Calculated properties

LiCsSeO4 (space group F-43m, No. 216) / SevenNet-l3i5 (machine-learned potential) (remark: without LO-TO splitting) / highest-frequency Γ mode without LO–TO splitting: 862 cm-1
CdLaMg4 (space group P4/mmm, No. 123) / r2SCAN (remark: without LO-TO splitting) / highest-frequency Γ mode without LO–TO splitting: 234 cm-1
TaAl (space group Cmcm) / HSE06 (remark: without LO-TO splitting) / highest-frequency Γ mode without LO–TO splitting: 394 cm-1
CsRbBi2S4 (space group C2), +3.6% shear strain between [100] and [010] / PBEsol (remark: without LO-TO splitting) / highest-frequency Γ mode without LO–TO splitting: 297 cm-1